First-principles data

Ti3Ru6AlSi2 [Fddd], neutral Ti vacancy, Ti-rich by DFT-r2SCAN -> energy of formation 4.8 eV
YAuO3 [Pbcm], neutral O vacancy, O-rich by DFT-r2SCAN -> energy of formation 1.9 eV
monoclinic PbCdTeO₆ [C2], neutral vacant oxygen site (VO), O-rich conditions by DFT-r2SCAN -> energy of formation 1.0 eV
KCuHfTeSe2 [Cmcm], neutral Cu vacancy, Cu-rich by r2SCAN+rVV10 -> energy of formation 0.1 eV
tetragonal SrLa₃Al₄O₁₂ [P4/mmm], neutral vacant oxygen site (VO), O-rich conditions by r2SCANh -> energy of formation -0.5 eV
In2Nb4N3 [P-6m2], neutral In vacancy, In-rich by DFT-r2SCAN -> energy of formation 1.0 eV
tetragonal NaMg₅Cr₄Si₅O₂₀(AsO₄) [I4̄c2], neutral vacant oxygen site (VO), O-rich conditions by r2SCAN+U -> energy of formation 3.0 eV
tetragonal NaBiTeS [P4/nmm], neutral vacant tellurium site (VTe), Te-rich conditions by r2SCAN+rVV10 -> energy of formation 1.8 eV